- α-germanium selenide (Pnma, orthorhombic), Li at an interstitial site: r2SCAN+rVV10 (remark: this charge state isn't settled) shortest Li–Se bond length, q = +1 2.43 Å, shortest Li–Se bond length, q = -1 2.41 Å
- MgZnSe2 (P-4m2), Li on Zn's site, an ordered alloy: r2SCAN+rVV10 shortest Li–Se bond length, q = 0 2.44 Å, off-center distance of the Li dopant, charge state 0 0.26 Å